{"compound": "Sn2GeSi", "space_group": "Pm, No. 6", "system": "(010) face, 10.6 Å film with H-terminated surfaces", "method": "DFT-LDA", "ionisation energy [eV]": 4.55}
{"compound": "Hf2ZrS2Se4", "system": "neutral S-on-Se antisite (next to 2 Hf and 1 Zr) in a sheet, 27-atom cell", "method": "rVV10", "ionisation energy [eV]": 5.91}
{"compound": "L12 TiIr3", "system": "titanium-site yttrium, 1/8 substitution", "method": "HSE12s", "density of states within about 0.4 eV of the Fermi energy [states/eV per atom]": 0.524}
{"compound": "Y4N2Br3Cl3", "space_group": "Cm, No. 8", "method": "SevenNet-l3i5+D3(BJ) (machine-learned potential)", "ΔEf [eV/atom]": -2.17}
{"compound": "Cd2GeAs4", "space_group": "Pnma, No. 62", "system": "germanium-site antimony, 1/4 substitution", "method": "HSE06 hybrid DFT", "calculated largest energy gap near the Fermi level [eV]": 0.320, "calculated HOMO-LUMO gap [eV]": 0.000}
{"compound": "SbTe", "space_group": "P-3m1", "method": "r2SCAN+rVV10", "a [angstrom]": 4.301, "c lattice constant [angstrom]": 24.25, "experiment": "a = 4.26, c = 23.9 Å (BiSe type)"}
{"compound": "VTlF2", "system": "(11-20) slab, ca. 10 Å thick, in the ordered crystal's own setting, outermost Tl sites occupied by In", "method": "HSE06 hybrid DFT", "density of states within about 0.2 eV of the Fermi energy [states/eV per atom]": 0.122, "spin polarisation in the vicinity of the Fermi level [%]": 8.53, "largest local magnetic moment (spin contribution) [μB]": 2.424}
{"compound": "K4H3F", "space_group": "Pm-3m, No. 221", "system": "neutral potassium-site vacancy (next to 2 F and 4 H), 32-atom simulation cell", "method": "r2SCAN meta-GGA", "total spin magnetic moment of the cell [μB]": 0.999, "largest local magnetic moment (spin contribution) [μB]": 0.067}
{"compound": "ZrTiAs2", "space_group": "P63mc, No. 186", "system": "(11-20) face, 3.7 Å thin film", "method": "DFT (PBEsol)", "E_vac − EF [eV]": 4.52}
{"compound": "Au5Ag2Zn5", "space_group": "C2/m", "system": "Pd substituting for Au (next to 4 Ag, 2 Au and 6 Zn), 1 in 15", "method": "r2SCAN meta-GGA", "remark": "doubtful", "density of states within about 0.4 eV of the Fermi energy [states/eV per atom]": 0.276}
{"compound": "CaZnPH", "space_group": "R-3m, No. 166", "system": "(11-20) face, 6.0 Å thin film", "method": "DFT (PBEsol)", "electron affinity (EA) [eV]": 3.24}
{"compound": "Hf2SiAsTe2", "space_group": "P-4m2", "method": "DFT-LDA", "c33 [GPa]": 46.18, "c44 [GPa]": 26.67, "ν_VRH": 0.209}